1. near-interface oxygen vacancy in a-SiO2/a-InGaZnO4, structural model 2, site in the amorphous SiO2 film, 2.9 Å off interface 1, CN = 2 (Si): r2SCAN (remark: one site in one model; a metastable level in HSE06; the defect moves or rebonds away from this site; includes a wider rearrangement of the stack; not converged with the cell's size; the same calculation in HSE06 missed its lab check) thermodynamic transition level ε(+2/+1) relative to the valence band maximum of amorphous InGaZnO4 1.41 eV
2. oxygen-vacancy–nitrogen complex near the interface of an amorphous Al2O3 film on amorphous InGaZnO4, at a depth of 0.6 Å in amorphous Al2O3 from interface 1: TASK (remark: one site in one model; a metastable level in HSE06; the glass itself may hold the carrier; includes a wider rearrangement of the stack; its depth differs with its charge; the same calculation in HSE06 missed its lab check) thermodynamic transition level ε(+2/+1) relative to the valence band maximum of amorphous InGaZnO4 0.88 eV, thermodynamic transition level ε(+1/0) relative to the valence band maximum of amorphous InGaZnO4 0.37 eV